First-principles data

gas-phase reaction W(NEt2)6 + H2O → W(NEt2)5(OH) + HNEt2
functional: ωB97M(2)//PBE0-D3(BJ)
remark: not checked against measurements
reaction enthalpy at 298 K: -67.6 kJ/mol

gas-phase reaction TeH(tBu) → TeH2 + Me2C=CH2
functional: ωB97M-V//PBE0-D3(BJ)
remark: not checked against measurements
reaction enthalpy at 298 K: 77.3 kJ/mol
Gibbs free energy of reaction at 298 K and 1 bar: 30 kJ/mol
Gibbs free energy of reaction at 500 K and 1 bar: -1 kJ/mol
Gibbs free energy of reaction at 700 K and 1 bar: -32 kJ/mol

gas-phase reaction Al(C2H5)2Br → AlH(C2H5)Br + C2H4
functional: CCSD(T)//PBE0-D3(BJ)
remark: the same calculation in ωB97M-V missed its lab check
reaction enthalpy at 298 K: 120.3 kJ/mol

gas-phase reaction Ti(NMe2)4 + SiH4 → TiH(NMe2)3 + SiH3(NMe2)
functional: CCSD(T)//PBE0-D3(BJ)
remark: not checked against measurements
reaction enthalpy at 298 K: 59.9 kJ/mol

the gas-phase reaction HfCp2Cl2 + SiH(OSiH3)3 → Hf(Si(OSiH3)3)CpCl2 + CpH, second reactant: a molecular model of a hydride; surface modeled: silica
functional: r2SCAN-D4//ωB97X-D3(BJ)
remark: not checked against measurements
enthalpy of reaction at 298 K: 174.7 kJ/mol

gas-phase reaction Si(CH3)3(OCH3) + Si(O)(OSiH3)3 → Si(CH3)3(OCH2) + Si(OH)(OSiH3)3, second reactant: a molecular model of a non-bridging oxygen, which is an Si-O radical; surface modeled: silica
functional: PW6B95-D3(BJ)//ωB97X-D3(BJ)
remark: not checked against measurements
enthalpy of reaction at 298 K: -106.2 kJ/mol

gas-phase reaction Pt(iPr-amd)2 + H2O → Pt(OH)(iPr-amd) + HiPr-amd, iPr-amd: N,N'-diisopropylacetamidinato
functional: PBE0-D3(BJ)
remark: not checked against measurements
reaction enthalpy at 298 K: 134.6 kJ/mol
ΔS(298 K, 1 bar) for the reaction: 72 J/(mol K)

gas-phase reaction WF6 + Si(OH)2(OSiH3)2 → W(OSi(OH)(OSiH3)2)F5 + HF, second reactant: a molecular model of a geminal silanol; surface modeled: silica
functional: ωB97M-V//ωB97X-D3(BJ)
remark: not checked against measurements
enthalpy of reaction at 298 K: -12.8 kJ/mol
Gibbs free energy of reaction at 100 °C and 1 bar: 0.1 kJ/mol
Gibbs free energy of reaction at 200 °C and 1 bar: 4.1 kJ/mol
Gibbs free energy of reaction at 300 °C and 1 bar: 8.0 kJ/mol
Gibbs free energy of reaction at 400 °C and 1 bar: 12.0 kJ/mol